DFT results

DD-r²SCAN run on α-Al2O3, Ca_Al defect, in its lowest form at each charge (remark: the supercell may bias an open shell's anisotropy; not checked against measurements) finished: biaxial strain coefficient of the formation energy, (001) plane, tensile strain positive, charge state q = 0 = -379 meV/%, lowest slope of formation energy vs. tensile strain among defect orientations, uniaxial stress along [100], charge 0 = -168 meV/%, strain sensitivity of the defect formation energy under [100] uniaxial tensile stress, signed maximum over orientations (q = 0) = -114 meV/%
HSE06 + Boltzmann transport with a constant mean free path run on Sc3P (Pnma), r2SCAN structure, axes c < a < b (remark: not checked against measurements) finished: three-axis-averaged transverse orbital Δρ/ρ(0) at Bℓ = 100 T nm (ℓ the mean free path) = 5.5 %, three-axis-averaged transverse orbital Δρ/ρ(0) at Bℓ = 1000 T nm (ℓ the mean free path) = 150 %, orbital contribution to the longitudinal magnetoresistance at Bλ = 100 T nm, averaged over x, y and z = 2.1 %, orbital contribution to the longitudinal magnetoresistance at Bλ = 1000 T nm, averaged over x, y and z = 24 %
DFT (LDA) run on In-doped rocksalt AlN with 50% of the cation sites substituted, stress-free, one quasi-random Al24In24N48 cell (remark: the same calculation in r2SCAN+rVV10 missed its lab check) finished: energy relative to the wurtzite phase = 490.8 meV per formula unit
hybrid DFT (HSE06) run on β-Si3N4, Al_Si–C_N complex, charge +1, spin 1/2, on the N site with 3 Si at a mean 1.73 Å, about C1 symmetry, nucleus: N with 2 Si at 1.71 Å and 1 Al at 1.79 Å, 3.07 Å from the atom with the most spin finished: local p-channel spin population (PAW-sphere projection) = 0.038 electrons
DFT (r2SCAN) run on Ga dangling bond back-bonded to three N atoms near the interface of SiO2 on the polar faces of GaN, 0.7 Å into the GaN from interface 1, the Ga face, (0001), of GaN against SiO2, total charge 0, reaction: Ga-H + H′2 → Ga-H′ + HH′ (remark: one path at one site in one model; an end point may not be fully relaxed; more than one step, with one saddle converged; the path dips below its end; not checked against measurements) finished: reverse reaction barrier = 1.12 eV
RPBE ΔSCF on r²SCAN+rVV10 geometries run on Ru(0001) with one hcp-bound O atom per four top-layer Ru atoms (2×2 periodicity), C atom (in C4F5; bonded to F and 2 C, and to Ru of the surface; one of 2 alike) of reacted hexafluorobutadiene (split into F (on Ru) and C4F5 (on O and Ru)), coverage 0.99 per nm² (remark: its lab check passed, but had no case like this; other products may be lower) finished: C 1s core-level binding energy relative to E_F (calibrated against one experimental peak) = 285.38 eV
rev-vdW-DF2 run on CH3/HfSi(210) (Si termination, lattice parameters b < c < a) (remark: this method missed its lab check on binding energies) finished: Gibbs adsorption energy within the harmonic approximation at 200 °C and 10 Pa = -0.70 eV, Gibbs adsorption energy within the harmonic approximation at 300 °C and 10 Pa = -0.45 eV, Gibbs adsorption energy within the harmonic approximation at 400 °C and 10 Pa = -0.20 eV
HSE06 ΔSCF on r²SCAN+rVV10 geometries run on hydroxylated monoclinic HfO2(-111) surface (2.3 terminal OH/nm², 2.3 bridging OH/nm²), C atom (in C10H24MoN3; bonded to N and 3 C; C-N 1.49 Å, C-C 1.53 to 1.54 Å) of the adsorbed product of the step O-H* + Mo(NtBu)2(NMe2)2 → O-Mo(NtBu)2(NMe2)* + HNMe2, coverage 0.76 per nm² (remark: its lab check passed, but had no case like this; the product may have lower forms) finished: BE(C 1s) relative to E_vac of the surface prior to adsorption (single-line experimental calibration) = 290.76 eV
hybrid DFT (HSE06) run on Cl on O's site in amorphous In-Ga oxide (In:Ga = 1:5), at an O site originally bonded to Ga at 1.87 Å, Ga at 1.91 Å, Ga at 1.92 Å, Fermi level at the conduction band minimum, against ½Cl2 and ½O2 (remark: a learned potential made the glass; not checked against measurements; one site in one model) finished: formation energy of the defect in the +1 charge state = 2.37 eV, formation energy of the defect in the -1 charge state = 4.20 eV
transition-state theory on ωB97M-V//r²SCAN+rVV10 run on amorphous Ta2O5 with 4.7 OH per nm², reaction C4H12NOSi* + H2 → C4H13NOSi + H* at a full inhibitor layer of bis(dimethylamino)dimethylsilane (bound by SiMe2(NMe2)2 + H* → SiC4H12N* + C2H7N; 3.1 per nm²), 1.27 nm² cell, gas at 10 Pa (remark: r2SCAN+rVV10 missed its lab check on layers' densities and losses; an unconfirmed saddle; one patch of a glass that a learned potential made; the loss may only thin the layer; the slab has a lower form; with estimated vibrations) finished: log₁₀ of the net reaction rate per surface site (s⁻¹) at 150 °C, side reactions ignored = -20.1, log₁₀ of the net reaction rate per surface site (s⁻¹) at 250 °C, side reactions ignored = -14.5, log₁₀ of the net reaction rate per surface site (s⁻¹) at 350 °C, side reactions ignored = -10.9, log₁₀ of the net reaction rate per surface site (s⁻¹) at 450 °C, side reactions ignored = -8.5
hybrid DFT (HSE06) run on substitutional tin (Sn_Ga) with additional hydrogen near the a-Al2O3/a-InGaZnO4 heterointerface, 2.5 Å into the amorphous InGaZnO4 from interface 1 (remark: one site in one model; includes a wider rearrangement of the stack; not checked against measurements) finished: ΔE of the passivation reaction with H2 molecules as reference, E_F = midgap of a-InGaZnO4 (ΔE < 0 exothermic) = -1.97 eV
optB88-vdW//rev-vdW-DF2 run on Al(CH3)F* -> Al(CH3)* + F* on γ-TiAl(110) with Al termination (remark: the same calculation in rev-vdW-DF2 missed its lab check) finished: activation energy (E_a) relative to the adsorbed reactant state = 0.42 eV